{"compound": "clean Mo(110) surface", "system": "N atom (in C2H6N; bonded to 2 C, and to 2 Mo of the surface) of reacted Mo(NtBu)2(NMe2)2 (split into C10H24MoN3 (on Mo) and C2H6N (on Mo)), at a coverage of 0.65/nm²", "method": "r²SCAN ΔSCF on r²SCAN+rVV10 geometries", "remark": "not checked against measurements; other products may be lower", "core-level N 1s binding-energy shift (relative to N bonded to 2 C and Mo in gaseous Mo(NtBu)2(NMe2)2, after adding the adsorbate-free surface's work function) [eV]": 0.02, "initial-state part of the N 1s shift (relative to N bonded to 2 C and Mo in gaseous Mo(NtBu)2(NMe2)2, after adding the adsorbate-free surface's work function) [eV]": 1.97, "final-state (screening) part of the N 1s shift (relative to N bonded to 2 C and Mo in gaseous Mo(NtBu)2(NMe2)2, after adding the adsorbate-free surface's work function) [eV]": -1.95}
{"compound": "low-density a-InGaZnO4 model with ρ = 4.75 g·cm⁻³", "system": "O atom (neighbours Zn at 1.83 Å (which has 3 O), Zn at 1.94 Å (4 O), In at 2.03 Å (5 O)), defect-free, melt-quenched sample 2", "method": "r²SCAN", "remark": "not checked against measurements; a learned potential made the glass", "initial-state O 1s binding energy relative to the average for oxygen in the defect-free film [eV]": -0.62}
{"compound": "SnO2:H (P42/mnm, 3.12% of the O sublattice, [H] = 1.7×10²¹ cm⁻³)", "system": "periodic neutral impurities, r2SCAN lattice of the undoped host, spin-orbit coupling neglected", "method": "TASK on r²SCAN geometries", "remark": "not checked against measurements", "free-electron density normalized to the dopant density (n/N_dop)": 1}
{"compound": "bare Ru(0001)", "system": "RuO4 adsorbed on a full inhibitor layer of CF3COOH (bound by CF3COOH → C2O2F3* + ½ H2; 6.3 per nm²), less one molecule per cell,, 1.57 nm² cell", "method": "r²SCAN+rVV10", "remark": "it binds more strongly between the inhibitors", "d_min(Ru_molecule–F_inhibitor) [Å]": 3.36, "precursor Ru height above the top non-hydrogen atom of the undisturbed layer [Å]": 2.2, "Bader charge of the adsorbate [e]": 0.00}
{"compound": "a 4-layer stack of WS2 in AbA BcB CaC BcB stacking", "system": "sites lettered from the bottom, anions in capitals", "method": "HSE06 on r²SCAN+rVV10 geometries", "remark": "not checked against measurements", "Γ-point valence band edge referenced to the upper vacuum level [eV]": -5.534, "fraction of the VBM probability density in layer 1 from the bottom [%]": 7, "fraction of the VBM probability density in layer 2 from the bottom [%]": 35, "fraction of the VBM probability density in layer 3 from the bottom [%]": 46, "fraction of the VBM probability density in layer 4 from the bottom [%]": 12, "vacuum-aligned CBM at K (top-side vacuum reference) [eV]": -3.851}
{"compound": "amorphous SiO2 surface bearing 4.1 OH groups per nm²", "system": "MoCl5 adsorbed on a full inhibitor layer of trimethoxy(phenyl)silane (bound by SiPh(OMe)3 + H* → SiC8H11O2* + CH4O; 2.1 per nm²), less one molecule per cell,, at a gas pressure of 10 Pa, in a 1.45 nm² simulation cell", "method": "transition-state theory on HSE06-D3(BJ)//r²SCAN+rVV10", "remark": "not checked against measurements; one patch of a glass that a learned potential made; the reference layer relaxed to a lower form; the slab has a lower form; with estimated vibrations", "log10 of the equilibrium fractional coverage by the intact molecule at 400 °C, ignoring reactions": -3.6}
{"compound": "Pd", "space_group": "Fm-3m, no. 225", "system": "bound vacancy–carbon pair, carbon uptake from CH4 with H2 evolution, at a site bordered by 5 Pd, counting the cost of creating the vacancy", "method": "r²SCAN", "remark": "not checked against measurements; run without spin, though r2SCAN would give the crystal moments; a site further from the vacancy may bind it more", "heat of solution without zero-point correction [eV]": 2.88, "ZPE-corrected solution energy [eV]": 2.32}
{"compound": "reaction Rh(EtCp)(cod)* → Rh(cyclo[CCH2CH2CHCHCH2CH2CH])(EtCp)* + H* on Rh(211)", "system": "cod: 1,5-cyclooctadiene", "method": "harmonic transition-state theory on optB88-vdW//rev-vdW-DF2", "remark": "the same calculation in rev-vdW-DF2 missed its lab check on barriers", "log10(k1/s⁻¹), forward step, T = 200 °C": 8.1, "log10(k1/s⁻¹), forward step, T = 300 °C": 8.9, "log10(k1/s⁻¹), forward step, T = 400 °C": 9.5, "log10(k_rev/s⁻¹) at 300 °C, per site at unit coverages": 3.4, "log₁₀ of the surface reaction probability per collision from the gas phase at 300 °C": 0.0}
{"compound": "AsGa", "system": "Na substitutional on Ga (NaGa), charge state -2, free-carrier scattering neglected, defect concentration 1 × 10²⁰ cm⁻³", "method": "PBEsol (partly with r²SCAN force constants) + T-matrix and Boltzmann transport", "remark": "the same calculation in r2SCAN missed its lab check on dopants that give free carriers; the defect's scattering is probably a little low; rough, as an atom is too loosely held to be harmonic", "LTC at 300 K with the defect modelled solely by changes in interatomic force constants [W m⁻¹ K⁻¹]": 15.7}
{"compound": "HfO2:Nb,N (Pbcn, Nb cation fraction 12.5%, N anion fraction 6.25%)", "system": "cell and ions relaxed to zero stress, single Hf28Nb4O60N4 SQS cell", "method": "r²SCAN", "remark": "not checked against measurements", "computed bandgap (counting any defect levels) [eV]": 3.49}
{"compound": "β-Ga2O3", "system": "C–Zn defect pair (CO–ZnGa), charge +3, at a 4-fold site of Ga and a 3-fold site of O, C1 symmetry, local vibrational mode: the 3rd highest of 3, mostly of atoms other than the defect's C", "method": "r²SCAN", "fraction of the mode's kinetic energy on one O atom 1.31 Å from the defect C atom": 0.40, "fraction of the mode's kinetic energy on one O atom 1.29 Å from the defect C atom": 0.31, "fraction of the mode's kinetic energy on one O atom 1.27 Å from the defect C atom": 0.28}
{"compound": "Al3V", "space_group": "I4/mmm", "system": "interstitial V, D022 structure", "method": "LAK + defect scattering theory", "remark": "not checked against measurements; only the initial slope, as a whole at.% may add far less; may not be converged with the cell's size; a host atom left its site as it relaxed", "direction-averaged residual resistivity per atomic percent in the dilute limit [μΩ cm per at.%]": 443}
{"compound": "Cu", "space_group": "Fm-3m, no. 225", "system": "freestanding 1.07 nm thick membrane with (100) surface orientation, made, 6 layers of atoms, upper face decorated with ordered hydrogen adatoms (7.8 nm⁻²), J ∥ [011], T = 300 K", "method": "r²SCAN", "remark": "not checked against measurements", "width-normalized ballistic conductance [G₀/nm]": 10.2, "specific ballistic conductance Gb/A [×10¹⁵ S/m²]": 0.734, "Sharvin conductance per unit area relative to the bulk value": 0.625, "conductivity ratio σ/σ_bulk assuming equal, constant relaxation times": 0.452, "fraction of the adsorbate-free film's ballistic conductance along the same lattice direction": 0.644}
{"compound": "isolated neutral Si–Nb atom pair", "system": "lowest electronic state found, head-on collision, vs. center-of-mass energy", "method": "scalar-relativistic PBE0", "remark": "not checked against measurements", "r_min at 1 eV [Å]": 1.749, "r_min at 3 eV [Å]": 1.669, "r_min at 10 eV [Å]": 1.500, "r_min at 30 eV [Å]": 1.277, "r_min at 100 eV [Å]": 1.015, "r_min at 300 eV [Å]": 0.757}
{"compound": "amorphous WO3 surface bearing 4.1 OH groups per square nanometer, a model of the native oxide on W metal", "system": "MoCl5 adsorbed on a full inhibitor layer of (dimethylamino)trimethylsilane (bound by SiMe3(NMe2) + H* → SiC3H9* + C2H7N; 2.7 per nm²), 1.46 nm² surface unit cell", "method": "r²SCAN+rVV10", "remark": "one patch of a glass that a learned potential made", "d_min(Cl_molecule–H_inhibitor) [Å]": 2.70, "precursor Mo height above the top non-hydrogen atom of the undisturbed layer [Å]": 1.4, "Bader charge of the adsorbate [e]": -0.02}
{"compound": "β-Si3N4(0001) with 6.0 NH2 and 6.0 NH per nm²", "system": "band of the antisymmetric Si-N stretch of NH bonded to two Si (one mode per cell) at the reacting site before the step N-H* + Hf(OMe)4 → N-Hf(OMe)3* + MeOH, 1.5 nm² cell", "method": "r²SCAN+rVV10", "remark": "not checked against measurements; less sure, as it couples to atoms that were held", "IR intensity per cell with the field normal to the surface [km/mol]": 2.4}
{"compound": "aqueous cleavage of the Si-O bond of Si(CH=CH2)(OH)2-OSiH3 (a cluster model of a low-k film or a silane's monolayer) by water", "system": "associative pathway in pure water, 3 extra explicit H2O", "method": "ωB97M-V/C-PCM//B3LYP-D4", "remark": "this method missed its lab check; in ωB97M-V/SMD it lies below a neighboring minimum, so is no barrier from that side", "free energy of activation from the separated reactants to the first transition state at 25 °C (Si–O bond formation with 2 hydrogen transfers) [kJ/mol]": 105.0, "free-energy change from the separated reactants to the second transition state (Si–O bond scission accompanied by hydrogen transfer) at 25 °C [kJ/mol]": 99.9}
{"compound": "decomposition of adsorbed Ta(HN(CH3)2)(NH2) to adsorbed Ta(NH2) and HN(CH3)2 on the nitrogen-terminated (10-11) surface of ε-TaN", "method": "RPBE//rev-vdW-DF2", "remark": "this method puts whole depositions too far uphill", "reaction energy with each species adsorbed separately [eV]": -0.04}
{"compound": "an isolated pair of neutral Ge and Tc atoms", "system": "lowest electronic state found, the interaction energy over the bare nuclei's repulsion", "method": "scalar-relativistic r²SCAN", "remark": "not checked against measurements; r2SCAN's free Tc atom has a configuration that isn't the lowest in CCSD(T)", "screening function φ(1 Å)": 0.00758, "screening function φ(1.1 Å)": 0.00532, "screening function φ(1.2 Å)": 0.00370, "screening function φ(1.3 Å)": 0.00254, "screening function φ(1.4 Å)": 0.00166, "screening function φ(1.5 Å)": 0.00104}
{"compound": "gaseous GaF2I⁺", "system": "doublet, cation of: difluoroiodogallium", "method": "ωB97X-D3(BJ)", "harmonic normal-mode frequency no. 1 of 6 counted from the lowest [cm^-1]": 71, "harmonic normal-mode frequency no. 2 of 6 counted from the lowest [cm^-1]": 149, "harmonic normal-mode frequency no. 3 of 6 counted from the lowest [cm^-1]": 156, "harmonic normal-mode frequency no. 4 of 6 counted from the lowest [cm^-1]": 217, "harmonic normal-mode frequency no. 5 of 6 counted from the lowest [cm^-1]": 710, "harmonic normal-mode frequency no. 6 of 6 counted from the lowest [cm^-1]": 833}
{"compound": "gas-phase dissociative electron attachment e⁻ + EtCOMe → CH3CH2CO⁻ + CH3", "system": "parent molecule: 2-butanone", "method": "r²SCAN-D4//ωB97X-D3(BJ)", "remark": "not checked against measurements", "thermochemical threshold Eth(0 K) [eV]": 3.05}
{"compound": "reaction Sc(Me-amd)* → Sc(CH3NC(CH3)NCH2)* + H* on Sc/Si-terminated ScSi(010) (axes c < a < b)", "system": "Me-amd: N,N'-dimethylacetamidinate", "method": "RPBE//rev-vdW-DF2", "remark": "this method puts whole depositions too far uphill; the program warned about an electronic state", "reaction energy with each species adsorbed separately [eV]": 0.16}
{"compound": "gas-phase reaction Zr(OMe)3(OEt) → Zr(OMe)2(OEt) + OMe", "method": "ωB97M(2)//PBE0-D3(BJ)", "remark": "not checked against measurements", "bond strength as the dissociation enthalpy at T = 298 K [kJ/mol]": 467.4}
{"compound": "Co in place of one Ta atom 4.6 Å below the Ta(110) surface", "method": "rev-vdW-DF2", "remark": "this method missed its lab check on pure metals; a lower magnetic state may have been missed", "formation energy of substitutional Co with respect to elemental solid Ta and ferromagnetic bulk Co [eV]": -0.08}
{"compound": "surface reaction CNH_ads → NH_ads + C_ads at the Si-terminated (111) surface of NiSi2", "method": "harmonic transition-state theory on optB88-vdW//rev-vdW-DF2", "remark": "the same calculation in rev-vdW-DF2 missed its lab check on barriers; the surface itself rearranges; a lower minimum than the products' lies just after the saddle", "log10(k_rev/s⁻¹) at 300 °C, per site at unit coverages": 6.1}
{"compound": "wurtzite GaN", "space_group": "P63mc", "system": "Si on Ga's site next to interstitial N, charge 0, atom: Si with 4 N at 1.66 to 1.79 Å, part of the defect", "method": "r²SCAN ΔSCF", "remark": "such values missed their lab check; the frozen core may make Si's shifts 10 to 20% too large", "Si 2p core-level binding energy shift relative to substitutional Si on the Ga site in charge state +1 [eV]": -1.10, "initial-state contribution to the Si 2p core-level shift relative to substitutional Si on the Ga site in charge state +1 [eV]": -1.10, "final-state contribution to the Si 2p core-level shift relative to Si on the Ga site in charge state +1 [eV]": 0.00}
{"compound": "β-MoSi2", "system": "interstitial Mg (Mg(i)), optimal growth conditions for doping, Mg at -0.06 eV on a chemical-potential scale where the pure element is 0", "method": "r²SCAN with HSE06 band edges", "remark": "an unsure finite-size correction; a lower state may be missing; not checked against measurements", "formation energy at the VBM for charge state +2 [eV]": 6.80, "formation energy at the VBM for charge state +1 [eV]": 6.97}
{"compound": "gas-phase reaction Nb(iPr)F4 → NbF4 + iPr", "method": "r²SCAN-D4//PBE0-D3(BJ)", "remark": "not checked against measurements", "bond strength as the dissociation enthalpy at T = 298 K [kJ/mol]": 204.0}
{"compound": "amorphous phase of In-Ga-Zn-O with 2:1:1 cation stoichiometry", "system": "In atom (neighbours O at 2.07, 2.16, 2.22, 2.31 and 2.42 Å; H at 1.88 Å; nearest metal Zn at 3.01 Å; 1.88 Å from the defect) at an O vacancy holding two H (charge 0; as two H on metals; the missing O was bonded to 2 In and 2 Zn; nearest metals Zn at 2.0 Å, In at 2.1 Å, In at 2.2 Å, Zn at 2.5 Å and Zn at 3.4 Å)", "method": "LAK on r²SCAN geometries", "remark": "such values missed their lab check, which had only other elements; a learned potential made the glass", "nuclear quadrupole interaction constant C_Q(¹¹⁵In) [MHz]": 192, "asymmetry parameter of the nuclear quadrupole interaction": 0.42}
{"compound": "B-doped layered hexagonal GaN (8.33% of cation sites, layers held flat)", "system": "+1% biaxial strain relative to the wurtzite phase's (0001) plane, one Ga44B4N48 SQS cell", "method": "r²SCAN+rVV10", "unit-cell volume per cation site [Å3]": 21.95, "axial ratio c/a": 1.612, "σ∥ (mean in-plane stress, tensile positive) [GPa]": -8.1}
{"compound": "dissociative electron attachment to gas-phase SbH2Br yielding Br⁻ and SbH2", "method": "B2GP-PLYP-D3(BJ)//ωB97X-D3(BJ)", "remark": "not checked against measurements", "thermochemical threshold Eth(0 K) [eV]": -0.57}
{"compound": "LaPt", "space_group": "Cmcm", "system": "r2SCAN structure, axes a < c < b", "method": "HSE06 + Boltzmann transport with a constant mean free path", "remark": "the same calculation in r2SCAN missed its lab check", "single-band carrier concentration at 295 K from the absolute value of the mean RH [×10²² cm⁻³]": 11.0, "Hall mobility μH at 295 K per nanometer of mean free path [cm2/V·s]": 0.488}